crystal  space group  theory  remark  result  observed
Au4Ga3  #139  DFT-PBEsol  -  density of states within about 0.2 eV of the Fermi energy 0.225 states/eV per atom  -
Cd2HgZnSe3S  Pmm2  Stillinger-Weber (force field)  -  bulk elastic modulus 61 GPa  -
LuGaCO  #166  DFT (r2SCAN)  without LO-TO splitting  highest Γ-point phonon frequency 670 cm-1  -
LaCoSn5  P4/mmm  PET-OMat-S (machine-learned potential)  without LO-TO splitting  highest Γ-point phonon frequency 163 cm-1  -
MgCdSe2  P4/mmm  DFT (r2SCAN)  -  volume 22 A^3/atom  -
tetragonal lanthanum fluoride selenide  -  DFT (r2SCAN)  -  crystallographic density Dx 6.369 g/cm³; mean NN distance 2.760 Å; lattice parameter along the a axis 4.153 Å; c-axis lattice parameter 7.163 Å; ⟨dNN⟩ (Se site, 13-fold coordination) 3.309 Å  a = 4.14, c = 7.17 Å (β, PbFCl type)
NaLiBe2Sb2  #164  AFQMC  -  cohesion energy 2.877 eV atom⁻¹  -
ZrTaC  #11  DFT (r2SCAN)  -  enthalpy of formation -0.7 eV atom⁻¹  -